Calculated properties

r2SCAN+D3(BJ) run on AgAu4 (#71), (001) face, 7.4 Å film finished: electron work function = 5.0 eV